Computed values

Calculations on rubidium technetium sulfide (Rb4Tc6S13) (C2/c) with r2SCAN shifted to the HSE06 gap yield a n (λ = 589 nm, E at 32° to a) of 3.32, a refractive index n along [010] at λ = 589 nm of 3.55 and a refractive index n for 589 nm light polarised at 41° to the c axis of 3.70.